When P on the O site (P_O) (2-fold site) in monoclinic LiNbO3 (#6) (1 in 18) is calculated with HSE06 (remark: doubtful: it includes the strain energy of another functional's geometry), the ΔE_sub is 6.15 eV.
We ran mBEEF on Ge on the Al site (Ge_Al) in trigonal AlSnO3 (#162) (1 in 6) (remark: doubtful: it includes the strain energy of another functional's geometry) and found that its ΔE_sub is 4.56 eV.
We ran LDA on Bi on the Si site (Bi_Si) in monoclinic Ag2FeSiS4 (#7) (1 in 4) (remark: doubtful: it includes the strain energy of another functional's geometry) and found that its ΔE_sub is 1.92 eV.
We ran vdW-DF2 on S substituting for Cl in Rb2GeCl4Br2 (I4/mmm) (1 in 16) (remark: doubtful: it includes the strain energy of another functional's geometry) and found that its ΔE_sub is 2.00 eV.
When Ga on the Zn site (Ga_Zn) in cubic ScAuZnIn (#216) (1 in 8) is calculated with PBEsol, the ΔE_sub is 0.14 eV.
We ran BEEF-vdW on Al on the Sn site (Al_Sn) (site 5 of 5) in rhombohedral Zr4NbNi5Sn5 (#160) (1 in 15) (remark: doubtful: it includes the strain energy of another functional's geometry) and found that its ΔE_sub is 0.09 eV.
We ran r2SCAN on Ga on the Cd site (Ga_Cd) in orthorhombic Ba2CdSe3 (#62) (1 in 8) (remark: doubtful) and found that its ΔE_sub is 0.78 eV.
When P on the Te site (P_Te) (site 3 of 3) in monoclinic Y8Sb3Te4 (#12) (1 in 8) is calculated with r2SCAN, the ΔE_sub is -0.88 eV.
We ran PBEsol on P on the C site (P_C) in hexagonal Ti3TaC2 (#194) (1 in 16) and found that its ΔE_sub is 1.19 eV.
We ran HSE06 on Sn substituting for As in La2AsSe (I41/amd) (1 in 8) and found that its ΔE_sub is 2.02 eV.
We ran MS-B86bl on Zn substituting for Al (next to 6 Al, 3 Hf and 3 Nb) in Hf3NbAl2C2 (P3m1) (1 in 8) (remark: doubtful: it includes the strain energy of another functional's geometry) and found that its ΔE_sub is 0.81 eV.
We ran HSE06 on Si on the N site (Si_N) (site 3 of 3) in alpha-P3N5 (#15) (1 in 30) (remark: doubtful: two programs disagree under PBEsol) and found that its ΔE_sub is 5.47 eV.